HSE06 gives a Ga dangling bond (backed by two As and one O) with Ge in place of the Ga near the interface of Al2O3 on cation-terminated In0.5Ga0.5As(001) (0.4 Å into the In0.5Ga0.5As from interface 1, the upper cation-terminated (001) face of In0.5Ga0.5As against Al2O3) (remark: one site in one model; a hybrid's energy for a metal is a doubtful reference; not checked against measurements) a passivation reaction energy (negative if exothermic) exchanging atoms with Ge and α-Ga (Fermi level at mid-gap of In0.5Ga0.5As) of 0.73 eV. r2SCAN on r2SCAN+rVV10 geometries gives an O atom (bonded to H and C; accepting an H bond from O, donating 2 H bonds to O) of intact adsorbed acetylacetone (enol) on hydroxylated (-111) surface of monoclinic HfO2 (2.3 terminal OH/nm², 2.3 bridging OH/nm², 2.3 H2O/nm²) (coverage 0.76 per nm²) (remark: at best metastable, as a reacted form is lower) an atoms-in-molecules (AIM) charge on O in the ground state of -1.23 e, a Bader atomic charge q(O) in the core-hole final state, hole charge counted of -0.79 e and a Bader electrons gained by the adsorbate upon core-hole creation (overestimates the charge transfer) of 0.14. r2SCAN+rVV10 + harmonic transition-state theory on rescaled rev-vdW-DF2 geometries and vibrations gives near-surface diffusion of atomic C into the Ti(0001) slab (1.9 C atoms/nm², from its most stable site on the surface to that up to 2.15 Å deep) (remark: the same calculation in rev-vdW-DF2 missed its lab check; magnetic, but relaxed without spin) a decimal logarithm of the rate constant k in reciprocal seconds at 200 °C of 11.1, a decimal logarithm of the rate constant k in reciprocal seconds at 300 °C of 11.4 and a decimal logarithm of the rate constant k in reciprocal seconds at 400 °C of 11.7. HSE06 on r2SCAN geometries gives an O atom (bonded to 2 Ga and 1 Zn; 3.07 Å from the defect) at an O vacancy holding one H (charge +1; as H on metal; the missing O was bonded to 1 Ga and 2 Zn; nearest metals Ga at 1.8 Å, Zn at 1.9 Å, Zn at 2.6 Å, Zn at 3.4 Å and Ga at 3.4 Å) in gallium zinc oxide (amorphous, 1 Ga per 2 Zn) (remark: such values missed their lab check; a learned potential made the glass) a C_Q (e²qQ/h) of ¹⁷O of 4.77 MHz. r2SCAN predicts that Ti interstitial migration in alpha-CaF2 (path: the lowest for long-range travel, charge +2) (remark: the supercell may bias an open shell's anisotropy; not checked against measurements) has a biaxial strain sensitivity of the activation energy for migration, (001) plane, tension positive, signed minimum over orientations of -139 meV/%, a highest slope of migration energy vs. tensile biaxial strain in the (001) plane among hop orientations of -52 meV/%, a lower limit over orientations of the slope of hopping barrier versus tensile strain, uniaxial loading along [110] of -104 meV/% and a maximum strain derivative of the migration barrier over orientations, uniaxial stress along [110] (tensile strain positive) of 59 meV/%. r2SCAN with HSE06 band edges gives Sr replacing Mg in rutile MgF2 a sole stable charge state of 0.00 e. r2SCAN gives Sr replacing Ga in luzonite Ga3AlAs4 (an ordered alloy) a QTAIM charge of the Sr atom with the defect in the -1 charge state of 1.41 e. PBEsol gives Mg_3 on bare β-Mo2N-type tetragonal W2N(001) (lowest form found, unreacted with the surface) (remark: the same calculation in r2SCAN+rVV10 missed its lab check; the surface is metastable, as it has a lower form) an E_b/n relative to isolated adatoms (positive = attractive) of 0.19 eV, an E_(N−1) + E_1 − E_N (adsorbed clusters and isolated adatom) of 0.38 eV, a ΔE per atom relative to bulk metal of -0.56 eV and a per-atom atomization energy of the supported cluster, to free atoms and the bare surface of 2.28 eV. HSE06 gives a Fe substitutional in C (Fd-3m, #227) (charge -1, spin 1/2, about C3v symmetry, nucleus: C with 4 C at 1.54 to 1.55 Å, 3.04 Å from the atom with the most spin, mean of 3 alike) an isotropic HFCC for ¹³C of 4.38 MHz, a dipolar ¹³C hyperfine coupling constant T (A∥ = a_iso + 2T) of 0.76 MHz, a Voronoi spin population of the atom of 0.002 electrons and an integrated s spin density inside the atomic PAW sphere of 0.001 electrons. r2SCAN+rVV10 gives the band of the scissor of SiH2 bonded to Cl and Ge (one mode per cell) at the reacting site after the step SiH2Cl2(g) → SiH2Cl* + Cl* (at neighbouring atoms of two dimers in one row (bare Ge and bare Ge)) on Si(001)-2×1 with all other surface sites capped by H (2.4 nm² cell) (remark: not checked against measurements; the product may have lower forms) a per-cell infrared absorption intensity for light polarized normal to the surface of 8.4 km/mol. r2SCAN ΔSCF gives an O atom (neighbours Zn at 1.91 Å (which has 4 O), Zn at 1.93 Å (4 O), Zn at 1.96 Å (4 O); 3.11 Å from the defect) at an O vacancy (charge +2; the missing O was bonded to 2 In and 2 Zn; nearest metals Zn at 1.8 Å, In at 2.6 Å, Zn at 2.6 Å, In at 2.7 Å and In at 3.4 Å) in amorphous oxide with a metal composition of In:Ga:Zn = 2:1:3 (remark: not checked against measurements; a learned potential made the glass; includes a lasting rearrangement of the glass; without the cell's charged background, about 0.2 eV higher per unit of positive charge) a ΔBE(O 1s) relative to the O mean in the defect-free film of -0.57 eV. HSE06 gives Ag on Mo's site in free-standing monolayer 2H-MoTe2 (remark: a lower bound, as the guest's own compounds aren't counted; not checked against measurements) a ΔE_f, neutral charge state, Mo-rich, Ag supplied by fcc Ag of 3.95 eV and a ΔE_f, neutral charge state, Te-rich, Ag supplied by fcc Ag of 2.95 eV. r2SCAN with half a core hole gives an O atom (neighbours Ga at 1.86 Å (which has 4 O), In at 2.11 Å (5 O), In at 2.11 Å (6 O); 2.78 Å from the defect) at an O vacancy (charge +2; the missing O was bonded to 3 In and 1 Ga; nearest metals In at 2.4 Å, Ga at 2.5 Å, In at 2.5 Å, In at 2.6 Å and Ga at 3.3 Å) in indium gallium oxide (amorphous, 2 In per 1 Ga) (remark: such values missed their lab check; a learned potential made the glass; includes a lasting rearrangement of the glass) an O K-edge NEXAFS onset shift referenced to the same atom without the defect of -0.20 eV and a defect-induced shift of the same atom's O K-edge absorption centroid of 0.04 eV. harmonic transition-state theory on r2SCAN+rVV10//rev-vdW-DF2 gives the reaction HCOOH* → CHOH* + O* on Ru(0001) precovered with 1.3 dmpd per nm² (1.59 nm² cell, dmpd: 2,4-dimethylpentadienyl) (remark: the same calculation in rev-vdW-DF2 missed its lab check on clean surfaces' barriers; an adsorbed state may be short-lived) a log₁₀(k_−1/s⁻¹), reverse step, per site with θ = 1 for each reacting adsorbate, T = 300 °C of 2.0. r2SCAN + one-dimensional multiphonon theory with HSE06 coupling predicts that H in an interstitial position adjacent to F replacing O in HfZrO4 (Pc, #7) (on the O site with 1 Hf + 2 Zr neighbours at a mean 2.11 Å, net spin 0 μB at charge 0 and 1 μB at charge -1) (remark: one charge is never the lowest (negative U); from an extrapolated curve; such values missed their lab check badly, and real capture can be far faster) has an electron trapping cross-section at 300 K, direct multiphonon mechanism, trap charge 0 before capture of 1.3e-16 cm². r2SCAN ΔSCF gives a Ga atom (with a share of the trapped electrons; neighbours O at 1.89, 1.92 and 1.92 Å; nearest metal Zn at 2.57 Å; 1.57 Å from the defect) at an O vacancy (charge 0; the missing O was bonded to 1 In, 1 Ga and 2 Zn; nearest metals Ga at 1.6 Å, Zn at 1.7 Å, In at 2.1 Å, Zn at 2.6 Å and Ga at 3.3 Å) in amorphous In-Ga-Zn oxide (In:Ga:Zn = 1:1:4) (remark: not checked against measurements; a learned potential made the glass) a ΔBE(Ga 2p) relative to the Ga mean in the defect-free film of -0.37 eV. HISS gives Rh replacing Ti in rutile TiO2 (P42/mnm, #136) (net spin 3 μB at charge +2 and 2 μB at charge +1) (remark: depends on the cell's size; such values missed their lab check) a ħω_eff, charge state q = +2, along the +2/+1 configuration coordinate of 35 meV, an energy released on relaxing charge state +1 from the equilibrium geometry of charge state +2 to its own of 0.80 eV, a Huang–Rhys factor in charge state +1, starting from the geometry of charge state +2 of 22, a ħω_eff, charge state q = +1, along the +2/+1 configuration coordinate of 28 meV and a photoluminescence linewidth at 0 K for recombination of a conduction-band electron with the defect in charge state +2 of 0.41 eV. r2SCAN on HSE06 geometries gives Li on Al's site next to Zn on Al's site in wurtzite AlN (P63mc) (charge -1, spin 1, about Cs symmetry, nucleus: Zn with 4 N at 1.98 to 2.04 Å, part of the defect, 3.16 Å from the atom with the most spin) a ⁶⁷Zn quadrupolar coupling constant C_Q of 15.4 MHz and a Voronoi spin population of the atom of 0.028 electrons. r2SCAN predicts that the 11 O atoms (those within 4 Å of the defect) at interstitial H (charge -1; as H on metal; nearest metals Zn at 1.8 Å, In at 2.0 Å, Zn at 2.0 Å, Ga at 3.1 Å and Zn at 3.6 Å) in amorphous In-Ga-Zn oxide (In:Ga:Zn = 1:3:2) (remark: not checked against measurements; a learned potential made the glass; usually not the lowest form at this charge; includes a lasting rearrangement of the glass; without the cell's charged background, about 0.2 eV higher per unit of positive charge) has an average O 1s XPS binding-energy shift (initial-state approximation, referenced to the same atoms without the defect) of 0.02 eV. optB88-vdW//rev-vdW-DF2 gives SiH2Cl2 adsorbed on a silicon-terminated TaSi2(10-12) slab precovered with 7.9 bromine atoms per nm² (1.53 nm² cell) (remark: the same calculation in rev-vdW-DF2 missed its lab check on clean surfaces; the surface itself rearranges; an adsorbed state may be short-lived; it may split as it lands; the layer has a lower arrangement that the search missed; may include a further rebuilding of the surface; it binds differently on the clean surface) an adsorption energy relative to that on the clean surface (positive = destabilized) of 0.30 eV. ωB97M(2) with measured sublimation enthalpies gives the reaction Rh(CH2CHCH2)3(g) + 17/2 O3(g) → Rh(cr) + 9 CO2(g) + 15/2 H2O(g) (remark: the same calculation in ωB97M-V missed its lab check) a ΔH(298 K) of reaction of -72.56 eV. PBEsol predicts that the band of the symmetric Hf-O stretch of O bonded to Hf and two Sn (mixed with the skeletal bend at Sn bonded to six O; one mode per cell) at the reacting site after the step HfCl4 → HfCl3* + Cl* on bare rutile-type SnO2(110) (1.3 nm² cell) (remark: not checked against measurements; the product may have lower forms; rough, from few k-points) has an in-plane infrared intensity I_x + I_y per cell of 56 km/mol. r2SCAN ΔSCF on HSE06 geometries gives a Hf atom (bonded to 6 O at 2.07 to 2.26 Å and 1 Al at 3.10 Å; 2.1 Å from the defect's centre; 1.4 Å into the amorphous HfO2 from the interface) at an O vacancy (charge 0; 0.1 Å into the amorphous Al2O3 from the interface) in a stack of amorphous HfO2 film on amorphous Al2O3 (remark: atoms' shifts narrowly missed their lab check; one small model of the interface; a lower structure may be missing; the frozen core made Hf's shifts 21% too large in test molecules) a Hf 4f CLS vs. mean BE inside defect-free a-HfO2 of -0.29 eV. r2SCAN predicts that a free-standing [111] nanowire (d = 1.26 nm) of TiN (Fm-3m, #225) (96 atoms per repeat, as Ti48N48) (remark: not checked against measurements; magnetic here, unlike the bulk, perhaps spuriously) has a formation energy per atom relative to the parent bulk crystal at 0 K of 0.567 eV/atom and a surface excess energy based on nominal area at 0 K of 3.01 J/m². ωB97M-V/SMD//B3LYP-D4 gives aqueous-phase scission of the silicon–germanium bond in Si(OH)F2-GeH3 (a molecular model for SiGe) by the F⁻ ion (3 further explicit waters, etchant at 1 mol/L, associative path) (remark: this method missed its lab check; ωB97M-V's barriers for Ge and SiGe are far above those from measured etch rates) a gas-phase electronic contribution to the activation free energy at 25 °C of 35.6 kJ mol⁻¹, an implicit solvation contribution to the free energy barrier at 25 °C of 23.4 kJ mol⁻¹, a zero-point component ΔE_ZPE of the Gibbs activation energy at 25 °C of -8.2 kJ mol⁻¹, a thermal enthalpy contribution to ΔG‡ at 25 °C of -0.9 kJ mol⁻¹ and an entropic component of the activation free energy (−TΔS, 25 °C) of 0.7 kJ mol⁻¹. PBE0-D3(BJ)/SMD//B3LYP-D4 predicts that the aqueous-phase H2O2/NH3 oxidation of the Si–Si bond in a SiH(SiH3)(OH)-SiH3 cluster representing silicon (3 further explicit waters, etchant at 1 mol/L, its parts already together, multistep oxidation) (remark: this method missed its lab check; the change with temperature is unreliable) has a per-bond log10 TST rate (rate in s⁻¹) for 1 M preassociated etchant at T = 80 °C of 4.9. HISS predicts that a Ga dangling bond (backed by three N) with the Ga replaced by Si, near the interface of SiO2 on the polar faces of Al0.25Ga0.75N (0.5 Å into the Al0.25Ga0.75N from interface 1, the metal face, (0001), of Al0.25Ga0.75N against SiO2) (remark: one site in one model; a nearby site is lower; a lower state of another sort isn't counted; the same calculation in HSE06 missed its lab check) has a thermodynamic charge-state transition energy (+2/+1) from the valence band top of Al0.25Ga0.75N of 2.44 eV. ωB97M-V//ωB97X-D3(BJ) predicts that the vapor-phase conversion of IrH(CO)3 into IrH(C2H5)I(CO)3 via CH3CH2I oxidative addition (remark: this method missed its lab check on activation energies; backside and radical paths weren't searched) has an enthalpy barrier at 298 K with respect to the free reactants on the singlet potential energy surface of 110.1 kJ mol⁻¹. rev-vdW-DF2 gives the reaction CoCp(CO)2* → Co(cyclo[CCHCHCHCH])(CO)2* + H* on Co/Si-terminated CoSi(100) precovered with 6.4 Cl per nm² (1.56 nm² cell) a C-H separation at the saddle point for the dissociating bond of 1.58 Å, a transition-state imaginary-mode wavenumber with immobile slab atoms, sign dropped of 594 cm-1, a net Bader charge of the adsorbate at the transition state of -0.27 e and a zero-point energy contribution to the forward activation barrier of -0.17 eV. r2SCAN predicts that an O atom (of a hydroxyl; neighbours Ga at 1.89 Å (which has 4 O), Ga at 1.91 Å (5 O); H at 0.972 Å; 0.97 Å from the defect) at interstitial H (charge -1; as a hydroxyl; nearest metals Ga at 2.5 Å, Ga at 2.6 Å, Ga at 2.8 Å, Ga at 3.0 Å and Ga at 3.2 Å) in amorphous In-Ga oxide (In:Ga = 1:5) (remark: not checked against measurements; a learned potential made the glass; metals trap two of the electrons, and in HSE06 such forms are almost never as stable as charge +1; includes a lasting rearrangement of the glass; without the cell's charged background, about 0.2 eV higher per unit of positive charge; with the core hole its sign may differ) has an initial-state O 1s core-level shift (CLS) from the mean O binding energy in the defect-free film of 1.26 eV and a change in the atom's initial-state O 1s binding energy on introducing the defect of 0.98 eV. PBEsol ΔSCF on r2SCAN+rVV10 geometries gives a surface Ir atom (bonded to 9 Ir, and to I of the adsorbate; 0.1 Å above the adsorbate-free surface's top heavy atom) beside intact adsorbed HI on Ir(111) (clean surface) (coverage 0.98 per nm²) (remark: its lab check passed, but had no case like this; at best metastable, as a reacted form is lower) an Ir 4f7/2 core-level binding energy (CLBE, Fermi-level reference, aligned to one measured peak) of 60.58 eV and an Ir 4f7/2 binding energy shift relative to the substrate peak of -0.23 eV. a mean-field microkinetic model on optB88-vdW//rev-vdW-DF2 (worse than guessing on published processes) gives Co growth on Co(0001) by thermal ALD with Co(tmeda)Cl2 and Zn(C2H5)2 pulses, in that order (doses: 10 Pa for 2 s then 100 Pa for 10 s, with 5 s purges, tmeda: tetramethylethylenediamine) (remark: this model missed its lab check; the model has no sink for the precursor's carbon, so any that stays limits growth; saturation is unsure, as dense layers rebuild the surface; no growth of Co, with solid C favoured; that may be false, as this functional puts deposition too far uphill; not yet steady; the outcome rests on a by-product's vapour pressure, which is very unsure) a net areal density of Co atoms added per cycle at 100 °C of 0.00 atoms/nm².